Compound, Space group, Theory, Effective longitudinal optical phonon frequency [meV]
tetragonal PtAlTaO₆, "P4₂nm, #102", r²SCAN, 75
orthorhombic Hf₃O₃N₂, "Cmcm, #63", r²SCAN, 83
orthorhombic ordered GeTe₀.₅Se₀.₅, "Pmc2₁, #26", r²SCAN+rVV10 and r²SCAN, 17
marcasite-type FeP2, Pnnm, r²SCAN, 57
LaSF, P63/mmc, r²SCAN, 40
rhombohedral Zr₂FeNiSb₂, "R3m, #160", r²SCAN, 36
trigonal W₂MoTe₆, "P3m1, #156", r²SCAN+rVV10 and r²SCAN, 28
orthorhombic BaAuSF, "Cmme, #67", r²SCAN, 26
rhombohedral Ba₃YInS₆, "R3̄c, #167", r²SCAN+rVV10 and r²SCAN, 34
orthorhombic MgScRhO₄, "Imma, #74", r²SCAN, 67
trigonal YScTeO₆, "P3̄1c, #163", r²SCAN, 69
hexagonal Al₅C₃N, "P6₃mc, #186", r²SCAN, 88
tetragonal BaTiN₂, "P4/nmm, #129", r²SCAN, 58
orthorhombic SrLaAgSeS₂, "Cmcm, #63", r²SCAN+rVV10 and r²SCAN, 27
Na2PtSe2, Cmc21, r²SCAN, 20
orthorhombic ScTaIr₂Sb₂, "Pmn2₁, #31", r²SCAN, 28
monoclinic Ta₁₂MoO₃₃, "C2, #5", r²SCAN, 72
monoclinic Li₂SnSe₃, "Cc, #9", r²SCAN+rVV10 and r²SCAN, 30
orthorhombic CaAgVO₄, "Pnma, #62", r²SCAN, 45
orthorhombic BaLaAuSeS₂, "Cmcm, #63", r²SCAN+rVV10 and r²SCAN, 24
trigonal CaAlSiH, "P3m1, #156", r²SCAN, 49
Zn₂SiO₄-III, "Pnma, #62", r²SCAN, 66
orthorhombic ZnAs, "Pbca, #61", r²SCAN, 21
tetragonal LiBeAs, "P4/nmm, #129", r²SCAN, 46
trigonal KNiIO₆, "P312, #149", r²SCAN, 46
Zn3BeSe4, P-43m, r²SCAN, 35
trigonal Sr₃TeSe₂, "P3̄m1, #164", r²SCAN+rVV10 and r²SCAN, 24
orthorhombic Li₂SiO₃, "Cmc2₁, #36", r²SCAN, 91
Bi4Te3Se3, R3m, r²SCAN+rVV10 and r²SCAN, 17
triclinic LiTaO₃, "P1̄, #2", r²SCAN, 85
tetragonal Al₂TeO₆, "P4₂/mnm, #136", r²SCAN, 94
cubic TiFeRhAl, "F4̄3m, #216", r²SCAN, 42